DFT results

PBEsol run on C on the Si site at the (131) twin boundary in C54 TiSi2, solute coverage of one atom per 0.73 nm², a < b < c setting (remark: not checked against measurements; the solute relaxes over 1 Å off that site) finished: segregation energy from its most stable form, off the lattice sites beside an empty Si site, in bulk TiSi2 (negative if bound) (most stable site) = -1.38 eV